With BLYP, we obtain for tetragonal NaMg2Ta3O10 (space group P4/mmm, No. 123) (remark: doubtful: it includes the strain energy of another functional's geometry) an E_f of -2.7 eV atom⁻¹.